Simulation summary

formula & space group & method & ΔH$_f$ [eV per atom] \\
\hline
CoAlO$_3$ & R$\bar{3}$ & r²SCAN+U & -2.3 \\
TaIrB$_2$ & Pnma & PBE & -0.5 \\
V$_2$SIBr & P2/m & r²SCAN+rVV10 & -1.1 \\
Na$_2$Ca$_2$Ta$_3$O$_{10}$ & I4/mmm & r²SCAN & -3.0 \\
RhIrSi & Pnma & r²SCAN & -0.6 \\
RuOF$_2$ & C2/c & r²SCAN & -1.7 \\
Cs$_2$AgBiBr$_6$ & R$\bar{3}$m & HSEsol & -1.2 \\
NaLuSi$_2$O$_4$(OH)$_4$ & P2$_1$ & r²SCAN+rVV10 & -2.4 \\